First-principles data

Crystal  Space group  Case  Method  Result
tetragonal Zr<sub>9</sub>S<sub>2</sub>  I4<sub>1</sub>/amd  -  r2SCAN  bulk modulus B<sub>0</sub> 112 GPa
rhombohedral Ti<sub>4</sub>CuN<sub>2</sub>  R-3m  neutral V<sub>N</sub> defect  r2SCAN  change in total cell magnetization due to one vacancy -2.04 Bohr magnetons